transition-state theory on rev-vdW-DF2//r²SCAN+rVV10 run on amorphous TiO₂ with 4.1 OH/nm², H2 adsorbed on a full inhibitor layer of butylphosphonic acid (bound by BuPO3H2 + OH* → PC4H10O3* + H2O; 3.4 per nm²), A = 1.46 nm² per cell (remark: r2SCAN+rVV10 missed its lab check on layers' densities and losses; one patch of a glass that a learned potential made) finished: E_a(molecular desorption, 250 °C) in the Arrhenius rate law = 0.01 eV, log10 of the molecular desorption rate constant in s⁻¹ at 150 °C = 12.0, log10 of the molecular desorption rate constant in s⁻¹ at 250 °C = 12.0, log10 of the molecular desorption rate constant in s⁻¹ at 350 °C = 12.0, log10 of the molecular desorption rate constant in s⁻¹ at 450 °C = 12.0
LAK ΔSCF on r²SCAN geometries run on amorphous In-Ga-Zn oxide (In:Ga:Zn = 2:2:1), Ga atom (neighbours O at 1.88, 1.92, 1.92, 1.96 and 1.98 Å; nearest metal Zn at 3.15 Å), defect-free, quenched sample 3 (remark: not checked against measurements; a learned potential made the glass) finished: ΔE_B(Ga 2p) with respect to the pristine-film Ga average = -0.11 eV
RPBE//rev-vdW-DF2 run on Rh(acac) adsorbed on Si-terminated MnP-type RhSi(011) (axes b < a < c), acac: acetylacetonate (remark: the same calculation in rev-vdW-DF2 missed its lab check) finished: formation energy (reference phases: Rh(s), CH₄(g), H₂O(g), H₂(g)) = 5.59 eV
TASK on r²SCAN geometries run on Si (Fd-3m) with As on 1.85% of the Si sites (9.2×10²⁰ cm⁻³), periodic array of neutral dopants, at the undoped r2SCAN lattice, no spin-orbit coupling (remark: the same calculation in HSE06 missed its lab check) finished: optical effective mass of the undoped host in the rigid-band approximation at the same electron concentration = 0.353 m₀, unscreened plasma energy of the undoped host in the rigid-band approximation at the same electron concentration = 1.89 eV
detailed balance with unit sticking on rev-vdW-DF2 run on adsorbed WF₅ on W(110) (remark: this method missed its lab check on binding energies) finished: log₁₀ of the desorption rate coefficient in s⁻¹ at 200 °C = -21.4, log₁₀ of the desorption rate coefficient in s⁻¹ at 300 °C = -14.3, log₁₀ of the desorption rate coefficient in s⁻¹ at 400 °C = -9.4
HSE06 ΔSCF on r²SCAN geometries run on a-In-Ga-O (cation ratio In:Ga = 3:1), hydroxyl's O at interstitial H (charge -1; with two electrons trapped on metals) (remark: a learned potential made the glass; most sites may ionize in a larger cell; some sites aren't minima in HSE06; some sites include a lasting rearrangement of the glass; most sites are probably less stable than at charge +1) finished: 1σ width of the O 1s core-level shift (CLS) distribution for 15 sites = 0.47 eV
r2SCAN run on amorphous Ga-Zn oxide (Ga:Zn = 1:2), 11 non-hydroxyl O atoms (those within 4 Å of the defect) at interstitial H (charge -1; as a hydroxyl; nearest metals Zn at 2.4 Å, Ga at 2.5 Å, Zn at 2.5 Å, Zn at 2.5 Å and Ga at 3.0 Å) (remark: not checked against measurements; a learned potential made the glass; metals trap two of the electrons, and in HSE06 such forms are almost never as stable as charge +1; without the cell's charged background, about 0.2 eV higher per unit of positive charge) finished: site-averaged initial-state O 1s CLBE shift relative to the same sites without the defect = -0.11 eV
HSE06 on r²SCAN geometries run on amorphous InGaZnO4 of low density (5.53 g/cm³), O atom (neighbours Ga at 1.81 Å (which has 5 O), Zn at 1.93 Å (4 O), Zn at 1.96 Å (4 O); 3.48 Å from the defect) at an O vacancy holding one H (charge +1; as H on metal; the missing O was bonded to 1 Ga and 3 Zn; nearest metals Ga at 1.9 Å, Zn at 2.1 Å, Zn at 2.7 Å, Zn at 3.3 Å and Zn at 3.4 Å) (remark: such values missed their lab check; a learned potential made the glass) finished: oxygen-17 quadrupolar coupling C_Q = -3.75 MHz, asymmetry parameter η of the electric field gradient tensor = 0.84
PBEsol ΔSCF on r²SCAN+rVV10 geometries run on AlN(10-10) with one OH on each surface Al atom and one H on each surface N atom, Si atom (in Cl3Si; bonded to 3 Cl, and to O of the surface) of reacted SiCl4 (split into Cl3Si (on O) and Cl (with no bond to the surface)), adsorbed at an areal density of 1.08/nm² (remark: not checked against measurements; the surface is metastable, as it has a lower form; other products may be lower) finished: Si 2p3/2 chemical shift referenced to the silicon atom bonded to 4 Cl in the free SiCl₄ molecule = -2.44 eV
PBEsol run on Y:HfO₂, monoclinic P21/c, with Y on 6.25% of cation sites, compensating V_O on 1.56% and uncompensated V_O on 3.12% of O sites, fully relaxed, single Hf₃₀Y₂O₆₁ SQS (remark: not checked against measurements) finished: shortest axis of the pseudocubic unit cell = 5.116 Å, second-longest pseudocubic lattice parameter = 5.187 Å, longest pseudocubic axis = 5.273 Å
PBE0-D3(BJ)/SMD//B3LYP-D4 run on the aqueous cleavage of the Hf-O bond of HfF3-OSi(OH)3 (a cluster model of a silicate of Hf) by F⁻, 3 further explicit waters, etchant at 1 mol/L, a path on which the metal first binds the new group (remark: this method missed its lab check; the change with temperature is unreliable; rough, as its top isn't a saddle; the metal has fewer neighbors than in many solids, so may react far more easily than its film; the metal may hold too few waters; ωB97M-V's barriers on metals are below measured ones; forms with a further bridge, which can be much lower, were left out) finished: base-10 logarithm of the per-bond Eyring rate in s⁻¹ at 80 °C and an etchant concentration of 1 mol L⁻¹ = 5.5
scalar-relativistic MP2 run on free pair of neutral neon and rubidium atoms, lowest state found, E(AB) − E(A) − E(B) (remark: not checked against measurements) finished: V(r = 3 Å) = 0.087 eV
harmonic transition-state theory on r²SCAN+rVV10//rev-vdW-DF2 run on CH₃CNHCH* → CH₃CNHC* + H* on Rh(111) (remark: the same calculation in rev-vdW-DF2 missed its lab check on barriers; the slab's lower magnetic state isn't used) finished: log10 k_fwd (s⁻¹) at 200 °C = 7.1, log10 k_fwd (s⁻¹) at 300 °C = 8.2, log10 k_fwd (s⁻¹) at 400 °C = 9.0, log10 of the site-normalized backward rate constant in s⁻¹ at unit coverages, 300 °C = 7.6
PBEsol on r²SCAN geometries run on intrinsic fault in the stacking of the (111) planes of a random zincblende Zn₀.₆₆₇Be₀.₃₃₃Se alloy, segregation not included (remark: the same calculation in r2SCAN missed its lab check) finished: SFE = 19.5 mJ/m²
r2SCAN run on wurtzite GaN with Be on 8.33% of the cation sites and O on 8.33% of the anion sites, fully relaxed, single Ga₄₄Be₄N₄₄O₄ SQS (remark: not checked against measurements) finished: thickness-mode electromechanical coupling coefficient kt² = 2.4 %
ωB97X-D3(BJ) run on the reactant complex of the gas-phase protolysis Si(CH3)3(N(CH3)2) + HCOOH → Si(CH3)2(N(CH3)2)(OCHO) + CH4, singlet finished: H-C bond distance (bond that forms during the reaction) = 3.21 Å, Mayer bond order of the H–C bond formed in the reaction = 0.00